First-principles data

α-cristobalite SiO2(101) with 4.9 single silanols per nm², O atom (in C6H20HfN3O3Zr; bonded to H and Hf; accepting an H bond from O) of the adsorbed product of the step Hf-O-H* + Zr(NMe2)4 → Hf-O-Zr(NMe2)3* + HNMe2 (earlier: HfCl4 binds at O-H and loses Cl as HCl, then H2O replaces the grafted group's Cl with OH, releasing HCl (three times)), coverage 0.61 per nm²; r2SCAN on r2SCAN+rVV10 geometries (remark: the product may have lower forms); ground-state QTAIM charge of O: -1.29 e; Bader charge of O with the core hole (hole charge included): -0.79 e; adsorbate's uptake of Bader electrons in response to core ionisation (overstates the charge transfer): 0.15
acac_ad + NH3_ad → Hacac_ad + NH2_ad on the (0001) surface of Ru, Hacac: acetylacetone (enol), acac: acetylacetonate; harmonic transition-state theory on RPBE//rev-vdW-DF2 (remark: a lower minimum lies just before the saddle); log10(k_f/s⁻¹) at 200 °C, per site at unit coverages: 0.6; log10(k_f/s⁻¹) at 300 °C, per site at unit coverages: 2.6; log10(k_f/s⁻¹) at 400 °C, per site at unit coverages: 4.0
amorphous In-Ga-Zn oxide (In:Ga:Zn = 1:1:4), Zn atom (neighbours O at 1.96, 1.98, 1.99 and 2.01 Å; nearest metal Zn at 2.89 Å; 2.5 Å from the defect) at interstitial H (charge +1; as a hydroxyl; nearest metals Zn at 2.3 Å, Zn at 2.5 Å, Zn at 2.5 Å, In at 2.6 Å and Ga at 2.7 Å); LAK on r2SCAN geometries (remark: such values missed their lab check; a learned potential made the glass); electric quadrupole interaction constant C_Q(⁶⁷Zn): 7.3 MHz; asymmetry η_Q of the quadrupole coupling tensor: 0.80
monoclinic HfO2 (P21/c), Be on Hf's site, charge -2, Be relaxed off the site, like an interstitial beside a vacancy, no free-carrier scattering, 1e20 defects/cm³, 300 K, relaxation-time approximation; HSE06 (partly with r2SCAN force constants) + T-matrix and Boltzmann transport (remark: the same calculation in r2SCAN missed its lab check on dopants that give free carriers; the defect's scattering is probably a little low; the host's anharmonic force constants fit less well than usual); phonon frequency at 50% cumulative lattice thermal conductivity: 2.1 THz; cutoff phonon mean free path for 50% accumulation of κ_lat: 30 nm
rearranged NH2/NH-terminated amorphous Si3N4 after adsorption of 5.2 HCl/nm², reaction HCl(g) → HCl(surface, split or whole), surface area of 1.16 nm² per cell; HSE06//r2SCAN+rVV10 (remark: not checked against measurements; a rebuilt layer, which a real surface needn't reach; its edge-sharing tetrahedra may be unusually reactive; one patch of a glass that a learned potential made); average reaction energy from zero to this coverage: -1.23 eV; mean ΔE_rxn from 3.4 nm⁻² up to this coverage: -0.94 eV
Pd2Al3 (P-3m1, trigonal), substitutional Pd on the Al sublattice paired with a single Al vacancy; RPBE (remark: the same calculation in r2SCAN missed its lab check on diffusion in compounds; its lowest form is 2 × Al vacancy plus Pd interstitial; a lower path may exist); basal-plane migration energy: 1.10 eV; basal-plane diffusion activation energy Q, E_f + E_m, stoichiometric composition at 300 °C: 4.63 eV; E_m (⊥ c) from the lowest metastable minimum on the path: 0.79 eV; saddle-point energy relative to the unreconstructed defect, in the basal plane: 0.79 eV; c-axis migration barrier: 1.11 eV; defect formation energy plus migration barrier along the c axis, stoichiometric crystal at 300 °C: 4.64 eV
La_Zr–V_O complex at the 180° (010) domain wall in orthorhombic Pca2_1 ZrO2, same tetragonal distortion in both domains, no polar-layer offset, q = +1, complex at nonpolar parent coordinates (0, 0, 0) and (-0.25, -0.25, 0.25), 3-coordinate O site, 54 Å² of DW per complex, DW motion without O leaving its cation tetrahedron; PBEsol on r2SCAN+rVV10 geometries (remark: not checked against measurements); domain-wall motion barrier without the defect, for the same wall area: 0.098 eV
amorphous InGaZnO4 of low density (5.24 g/cm³), O atom (bonded to 2 Ga and 1 Zn; 2.88 Å from the defect) at interstitial H (charge +1; as a hydroxyl; nearest metals Ga at 2.5 Å, Ga at 2.6 Å, Zn at 2.6 Å, In at 2.7 Å and Ga at 2.9 Å); DFT (r2SCAN) (remark: such values missed their lab check; a learned potential made the glass); ¹⁷O quadrupole coupling constant (C_Q): 5.90 MHz; asymmetry η_Q of the quadrupole coupling tensor: 0.30